{"formula": "HfS8Si2Ti", "sg": "I-4m2, no. 119", "xc": "r²SCAN", "remark": "doubtful: the cell and its end members may not have kept one structure", "energy of mixing from HfSiS4 and TiSiS4 in the I41/amd structure [meV/atom]": 6.317}